Simulation summary

1. 4H-SiC, complex of a S-on-C substitution and a B-on-Si substitution, 4H polytype, charge 0, spin 1/2, on the hexagonal site of C and the hexagonal site of Si, about Cs symmetry, nucleus: Si with 4 C at 1.88 to 1.89 Å, 3.1 Å from the atom with the most spin, mean of 2 alike: DD-PBE0 on HSE06 geometries (remark: the cell is far too small for this state; sensitive to the k-mesh; rough, as it's sensitive to the k-mesh; the isotropic part lacks core polarization) isotropic ²⁹Si hyperfine coupling a -25.4 MHz, axial ²⁹Si hyperfine coupling b (A∥ = a + 2b) -1.44 MHz